Within PBEsol (partly with r2SCAN force constants) + T-matrix and Boltzmann transport, Sn on C's site in 4H-SiC (P63mc) (4H polytype, hexagonal (h) C site, charge +2, no free-carrier scattering, 1e20 defects/cm³, averaged over directions) (remark: the same calculation in r2SCAN missed its lab check on dopants that give free carriers; the defect's scattering is probably a little low; rough, as its electronic state depends on the k-points; the force constants are rough; sensitive to a small gap between the defect's levels) is found to have a κL (300 K, defect IFC perturbation only) of 130 W m⁻¹ K⁻¹.